| Formula | Space group | Method | Formation energy from the elements [eV/atom] |
|---|---|---|---|
| KAlS2 | I4/mcm | r2SCAN | -1.48 |
| Ba₂Pt₂BBr₂ | I4/mmm | r2SCAN | -1.45 |
| Th4B | Pm-3m | r2SCAN+rVV10 | 0.10 |
| Bi₂PoO₄Cl₂ | I4/mmm | r2SCAN+rVV10 | -1.37 |
| BaLaRh₂Si₂ | Pmma | r2SCAN+rVV10 | -0.88 |
| LaPd₂Ga | Pnma | r2SCAN | -0.90 |
| Cs₅TeCl₄ | I4/m | r2SCAN+rVV10 | -2.05 |
| ErNiBi | F4̄3m | LDA | -0.77 |
| YNiIn | P6̄2m | r2SCAN | -0.55 |
| PdPtSi₃ | P6₃mc | r2SCAN | -0.40 |
| InHfS2 | R-3m | r2SCAN | -1.30 |
| MgPb | P4/mmm | r2SCAN | -0.07 |
| BaPbO₂ | Pbcm | r2SCAN+rVV10 | -2.13 |
| Ca₆SnSbO₂ | Fm3̄m | r2SCAN | -1.82 |
| LaCuZnAs₂ | P3m1 | r2SCAN | -0.85 |
| LuIr₃ | Pm3̄m | PBE | -0.46 |
| AgCdSb₂O₇ | Imma | r2SCAN | -1.27 |
| Y₄Zr₃O₁₂ | P1̄ | r2SCAN+rVV10 | -3.90 |
| LiC₂ | P6/mmm | PBE | 0.18 |
| AcMgSi | P4/nmm | r2SCAN | -0.51 |
| Ti₂TcCo | Fm3̄m | r2SCAN | -0.51 |
| layered perovskite NaLaTiO₄ | - | r2SCAN+rVV10 | -3.29 |
| CdZnGeO₄ | I2₁2₁2₁ | r2SCAN | -1.62 |
| defect chalcopyrite cadmium thiogallate | I4̄ | r2SCAN | -0.85 |